Q: What does transition-state theory on r2SCAN+rVV10 give for bis(ethylcyclopentadienyl)ruthenium adsorbed on a full inhibitor layer of aniline (bound by aniline → C6H6N* + ½ H2; 3.5 per nm²) on W(110) with a (2×1) array of threefold-coordinated O adatoms at a coverage of 0.5 ML (1.70 nm² of surface per supercell) (remark: not checked against measurements; with estimated vibrations)?
A: The common logarithm of k_des in s⁻¹ for the molecularly adsorbed species leaving intact at 150 °C is 12.8.